{"formula": "Si(100) (2×1) dimer surface, one NH₂ and one H per dimer, NH₂ on the same-side atom of successive dimers", "case": "reaction N-H* + Hf(NEtMe)4 → N-Hf(NEtMe)3* + HNEtMe (first ligand exchange), 1.18 nm² simulation cell", "xc": "transition-state theory on r²SCAN+rVV10", "remark": "this method missed its lab check on barriers; crowded by its periodic images", "log10 of the rate constant in s⁻¹ from the adsorbed state at 100 °C": 8.8, "log10 of the rate constant in s⁻¹ from the adsorbed state at 200 °C": 9.6, "log10 of the rate constant in s⁻¹ from the adsorbed state at 300 °C": 10.1, "log10 of the rate constant in s⁻¹ from the adsorbed state at 400 °C": 10.5}
{"formula": "hydroxylated α-cristobalite SiO₂(101) (single silanols, 4.9 OH/nm²)", "case": "reaction O-H* + Si2H6 → O-SiH2(SiH3)* + H2 (first ligand exchange), computational cell spanning 1.63 nm^2", "xc": "transition-state theory on HSE06-D3(BJ)//r²SCAN+rVV10 with a CCSD(T) cluster correction", "remark": "r2SCAN+rVV10 missed its lab check on barriers", "log10 of the rate constant (s⁻¹) for reaction from the adsorbed state at 300 °C": -4.1, "log10 of the rate constant (s⁻¹) for reaction from the adsorbed state at 400 °C": -1.8}
{"formula": "otherwise clean 2×1 surface of fully strained Si₀.₅Ge₀.₅(001) on Si, in-plane strain −2.0%", "case": "reaction Cl* + H* → HCl(g) (recombinative desorption) at neighbouring atoms of two dimers in one row (Ge-Cl and Ge-H), 2.36 nm² simulation cell", "xc": "transition-state theory on HSE06-D3(BJ)//r²SCAN+rVV10", "remark": "r2SCAN+rVV10 missed its lab check on barriers; one random arrangement of the alloy; the products lie above the transition state; the saddle may be that of another motion", "log10[k(400 °C)/s⁻¹]": 4.4, "log10[k(600 °C)/s⁻¹]": 6.7, "log10[k(800 °C)/s⁻¹]": 8.2, "log10[k(1000 °C)/s⁻¹]": 9.2}
{"formula": "Si(001)-(2×1)-H surface, one P atom located just below the surface reaction site", "case": "reaction H* + H* → H2(g) (recombinative desorption) at the two atoms of one dimer (Si-H and Si-H), 2.36 nm² simulation cell", "xc": "transition-state theory on rev-vdW-DF2//r²SCAN+rVV10", "remark": "r2SCAN+rVV10 missed its lab check on barriers", "log10[k(400 °C)/s⁻¹]": -0.9, "log10[k(600 °C)/s⁻¹]": 2.5, "log10[k(800 °C)/s⁻¹]": 4.7, "log10[k(1000 °C)/s⁻¹]": 6.2}